iridium monosilicide (Pnma), substitutional Cd impurity at the Ir site (Cd_{Ir}), rich limits from the elemental reference phases or the onset of spontaneous vacancy formation, neglecting secondary compound phases | PBEsol on r²SCAN geometries (remark: not checked against measurements) | Cd impurity formation energy in the Ir-rich limit, referenced to bulk Cd 1.78 eV | Cd impurity formation energy in the Si-rich limit, referenced to bulk Cd 0.32 eV
Ti2AlN (P63/mmc), C at a vacancy trap on the N sublattice, 6 Ti around C, vacancy creation plus C insertion, diamond and elemental N reservoirs | r²SCAN+rVV10 on rescaled r²SCAN geometries (remark: not checked against measurements) | solution energy without ZPE correction 1.88 eV
trinickel silicide (Pm-3m), substitutional Cu impurity at the Si site (Cu_{Si}), rich limits from the elemental reference phases or the onset of spontaneous vacancy formation, neglecting secondary compound phases | PBEsol on r²SCAN geometries (remark: not checked against measurements) | Cu impurity formation energy in the Ni-rich limit, referenced to bulk Cu 0.43 eV | Cu impurity formation energy in the Si-rich limit, referenced to bulk Cu 2.55 eV
Mo2C (Pbcn), Fe on C's site | r²SCAN (remark: not checked against measurements) | solution energy of Fe relative to bulk Fe and diamond 4.40 eV
amorphous HfAl2O5, one H2 molecule, at one cell's lowest site, centred 2.39 Å from the nearest atom of the undisturbed glass, closest contact H to O 2.16 Å | rev-vdW-DF2 on r²SCAN+rVV10 geometries (remark: not checked against measurements; a learned potential made the glass; for the intact gas, which may also react with the glass) | incorporation energy E_inc (free-gas reference, negative means bound) 0.21 eV
RuTi (Pm-3m), substitutional K impurity at the Ru site (K_{Ru}) | RPBE on r²SCAN geometries (remark: not checked against measurements) | solution energy of K relative to bulk K and bulk Ru 7.56 eV
tantalum hemicarbide (P-3m1), N at a vacancy trap on the Ta sublattice, N in a Ta vacancy surrounded by 5 Ta and 1 C, C host atoms displaced from ideal sites, vacancy creation included, N supplied from N2 gas, removed Ta to pure Ta | RPBE on rescaled r²SCAN geometries (remark: not checked against measurements) | solution energy without ZPE correction 3.23 eV | E_sol incl. r2SCAN ZPE 3.26 eV
IrAl (Pm-3m), Co on Al's site | r²SCAN (remark: not checked against measurements; the ideal crystal is unstable in this method) | solution energy of Co relative to bulk Co and bulk Al 1.69 eV
tantalum nitride (P-6m2), substitutional Sc impurity at the Ta site (Sc_{Ta}) | optB86b-vdW on r²SCAN geometries (remark: not checked against measurements) | solution energy of Sc relative to bulk Sc and bulk Ta -0.18 eV
ZrSi2 (Cmcm), Rh on Zr's site, rich limits set by the pure elements or spontaneous vacancies, ignoring other compounds | r²SCAN (remark: not checked against measurements) | Rh impurity formation energy in the Zr-rich limit, referenced to bulk Rh 1.66 eV | Rh impurity formation energy in the Si-rich limit, referenced to bulk Rh 0.08 eV
Al2O3 glass, one triplet O2 molecule, min.-energy site, 1 cell, d(center–nearest atom) = 1.65 Å in pristine glass, min. contact d(O···Al) = 2.55 Å | PBE0-D3(BJ) on r²SCAN+rVV10 geometries (remark: not checked against measurements; a learned potential made the glass; bonds of the glass change; the search can miss sites where the gas takes an electron or reacts) | incorporation energy E_inc (free-gas reference, negative means bound) 0.57 eV
Ir atom inserted into amorphous Al2SiO5, charge state +1, E_F at midgap, averaged over the lowest-energy site of each cell | r²SCAN (remark: not checked against measurements; a learned potential made the glass) | solution energy relative to bulk Ir 4.11 eV | incorporation energy relative to an isolated Ir atom -2.99 eV
Nb2N (P-31m), interstitial Cl, most stable site, Cl taken from Cl2 gas | RPBE on rescaled r²SCAN geometries (remark: not checked against measurements; the lowest interstitial has a host atom off its site, which may take a high barrier to reach; in the undisturbed crystal it would dissolve less, bind to vacancies more strongly and perhaps move faster) | solution energy without ZPE correction 4.17 eV | E_sol incl. r2SCAN ZPE 4.22 eV
Mo3Al (Pm-3n), substitutional Sb impurity at the Mo site (Sb_{Mo}), rich limits from the elemental reference phases or the onset of spontaneous vacancy formation, neglecting secondary compound phases | optB86b-vdW on r²SCAN geometries (remark: not checked against measurements) | Sb impurity formation energy in the Mo-rich limit, referenced to bulk Sb 2.52 eV | Sb impurity formation energy in the Al-rich limit, referenced to bulk Sb 2.22 eV
Mg atom inserted into amorphous CaMgSi2O6, charge state +2, E_F at midgap, averaged over the lowest-energy site of each cell | r²SCAN (remark: not checked against measurements; a learned potential made the glass) | solution energy relative to bulk Mg -2.62 eV | incorporation energy relative to an isolated Mg atom -4.33 eV
an extra Li atom in amorphous Ta4N, relaxed from the largest voids, mean over sites | PBEsol on r²SCAN geometries (remark: not checked against measurements; a learned potential made the glass) | solution energy relative to bulk Li 0.29 eV